crystal	space group	system	functional	remark	result
arsenopyrite-type RuSbS	-	-	r2SCAN	-	shear modulus (Hill average) 97.04 GPa; Young's modulus (Hill average) 237.6 GPa; Poisson's ratio (Hill average) 0.224; longitudinal speed of sound in a polycrystal 5.979 km/s; transverse speed of sound in a polycrystal 3.565 km/s
manganese germanide (Mn₂Ge)	P6₃/mmc	(0001) in-plane biaxial strain of -0.5%	rev-vdW-DF2	-	net moment 1.4 μB/atom
indium aluminum selenide (InAlSe₂)	C2/m	-	HSE06	-	volume 30 Å³/atom
Zn2Ga3AlO8	R-3m	-3% biaxial strain in the (0001) plane	DD-RSH-CAM	-	theoretical smallest direct gap 6.879 eV
BeMgSi₂As₄	I4̄	-	B1WC	-	theoretical smallest direct gap 1.871 eV
Y2Se3	P21/m	-	PBEsol	-	volume 28 Å³/atom
intermetallic Nb₂Pd	P4/nmm	P = 2 GPa	CHGNet 0.3.0 (machine-learned potential)	-	volume 17 Å³/atom
Be₆Te₅O	P31m	-	PBEsol	-	static permittivity 10
intermetallic NbMnCoGa	F4̄3m	-	HSE06	-	volume 13 Å³/atom
Zr2PdAu3	P4mm	-	r2SCAN	-	lattice constant a 3.553 Å; lattice constant c 8.707 Å; density 13.29 g/cm³; mean distance to the nearest neighbour 2.864 Å
silver scandium indium sulfide (Ag₂ScInS₄)	I4̄	-	PBEsol	-	mean electron mass 0.35 m_e
zirconium indium nitride (Zr₂InN)	R3m	-	PBEsol	-	resistivity times mean free path, ρλ (mean over directions) 18.03 10⁻¹⁶ Ω m²; resistivity times mean free path, ρλ (in the basal plane) 16.13 10⁻¹⁶ Ω m²; resistivity times mean free path, ρλ (along c) 23.57 10⁻¹⁶ Ω m²; Poisson's ratio (Hill average) 0.251; longitudinal speed of sound in a polycrystal 5.816 km/s; transverse speed of sound in a polycrystal 3.352 km/s
GaBAs₂	P4̄m2	P = 6 GPa	r2SCAN	-	volume 17 Å³/atom
Cs2K2Cd2Te3Se	C2	-	optB88-vdW	doubtful	hole mass (harmonic mean over directions) 0.281 m_e
Hg₂ZnTeSSe	P2₁	-	PBEsol	-	energy of formation -0.3 eV/atom
intermetallic Ta₄WMo	P4/mmm	-	vdW-DF3-opt1	-	lowest optical phonon at the zone centre (negative if imaginary) 47.04 cm⁻¹
intermetallic Ta₄Mo	R3̄m	-	EAM (force field)	-	shear modulus (Hill average) 77.66 GPa; Young's modulus (Hill average) 206.6 GPa; elastic constant C11 314.7 GPa; elastic constant C12 153.7 GPa; elastic constant C13 140.0 GPa; elastic constant C33 330.7 GPa
intermetallic NbMo	Cmmm	-	RPA@r2SCAN	-	energy of formation -0.1 eV/atom
Mg₂GeSiAs₄	I4̄	at the lattice parameters of Mg₂SnSiAs₄	SevenNet-l3i5 (machine-learned potential)	without LO-TO splitting	top optical phonon 327 cm-1
Cs2KInBr2Cl2	P2/m	-	DSH+SOC	-	theoretical band gap 5.4 eV
gold silicide (Au₄Si)	I4̄2m	-	PET-OMat-S (machine-learned potential)	-	energy of formation 0.0 eV/atom
rubidium cadmium fluoride (Rb₂CdF₄)	I4/mmm	-	HSE06	-	theoretical band gap 5.9 eV
FeO (iron(II) oxide)	Cmc2₁	at the lattice parameters of MnO	LDA	-	net moment 0.0 μB/atom
sodium lanthanum tantalum oxide (NaLa₂TaO₆)	R3	-	PBEsol	-	hole mass (harmonic mean over directions) 2.258 m_e; shear modulus (Hill average) 46.19 GPa; Young's modulus (Hill average) 113.5 GPa; elastic constant C11 180.7 GPa; elastic constant C12 80.19 GPa; elastic constant C13 29.71 GPa